Computed values

vdW-DF gives Al1 Ta1 Y1 in P4/nmm, no. 129 (remark: doubtful: it includes the strain energy of another functional's geometry) an E_f of -0.23 eV atom⁻¹. DFT-PBEsol predicts that Au8 Cu1 In2 in Immm, no. 71 has an E_f of -0.09 eV atom⁻¹. r²SCAN+D3(BJ) predicts that a two-dimensional (2D) nanosheet of Hf1 Se1 Te1 in Cm, no. 8 (layer number N = 1) has an E_f of -1.17 eV atom⁻¹. DFT (LDA) gives Bi8 Pd1 Rh2 Zn1 in I4/mmm, no. 139 (remark: doubtful: it includes the strain energy of another functional's geometry) an E_f of -0.13 eV atom⁻¹. MS2 predicts that Be2 Cd1 S2 Se1 in Cc, no. 9 (remark: doubtful: it includes the strain energy of another functional's geometry) has an E_f of -0.88 eV atom⁻¹. vdW-DF-cx predicts that Al3 Au2 Hf3 Rh1 in P-62m, no. 189 (remark: doubtful: it includes the strain energy of another functional's geometry) has an E_f of -0.70 eV atom⁻¹. SevenNet-l3i5 (machine-learned potential) gives Cs3 Cu1 Rb2 Sb2 in R-3m, no. 166 an E_f of -0.35 eV atom⁻¹. DFT (r2SCAN) gives ZnTa2O6 in P42/mnm an E_f of -2.81 eV atom⁻¹. hybrid DFT (HSE06) gives As3 Nb2 in C2/m, no. 12 (remark: doubtful: it includes the strain energy of another functional's geometry) an E_f of -0.55 eV atom⁻¹. SCAN gives Bi1 S1 Sb1 Te2 in Cm, no. 8 (remark: doubtful: it includes the strain energy of another functional's geometry) an E_f of -0.14 eV atom⁻¹. DFT (LDA) gives Li3PTe2Se2 in Pc (remark: doubtful: it includes the strain energy of another functional's geometry) an E_f of -0.59 eV atom⁻¹. PET-MAD-S 1.6 (machine-learned potential) gives Ga4 La3 in Immm, no. 71 an E_f of -0.74 eV atom⁻¹. DFT (LDA) predicts that cobalt phosphoselenide (CoPSe) in P2_1/c, no. 14 (remark: doubtful: it includes the strain energy of another functional's geometry) has an E_f of -0.60 eV atom⁻¹. PET-OMat-S (machine-learned potential) gives Pd8Cu2In in C2/m an E_f of -0.22 eV atom⁻¹. DFT-PBEsol predicts that Ga1 Se1 Zr1 in P4/nmm, no. 129 has an E_f of -1.02 eV atom⁻¹. DFT-PBEsol predicts that Bi1 Ir1 Sb1 Zr6 in P-6, no. 174 has an E_f of -0.64 eV atom⁻¹.